DFT results

We ran RPBE on a (010) slab of Dy4Sb3Se in Cmmm (remark: on the Dy2SbSe side of (010), next to Dy and Sb, at a higher saddle than the lowest, with the bond at 1.40 Å) and found that its N2 dissociation TS energy (RPBE) is 2.694 eV.

When a (111) slab of Ga12CrDy4 in Im-3m is calculated with RPBE (remark: on the Dy4Ga9 side of (111), next to Cr and Dy, at a higher saddle than the lowest, with the bond at 1.23 Å), the N2 dissociation TS energy (RPBE) is 0.91 eV.

When a (210) slab of NiMoB2 in Pnma is calculated with RPBE (remark: on (210), next to B, Mo and Ni, at a higher saddle than the lowest, with the bond at 1.83 Å), the N2 dissociation TS energy (RPBE) is 1.04 eV.

When the (010) surface of K2MnAs2 in Ibam is calculated with RPBE (remark: on (010), next to As, K and Mn, at a higher saddle than the lowest, with the bond at 1.95 Å), the N2 dissociation TS energy (RPBE) is 3.491 eV.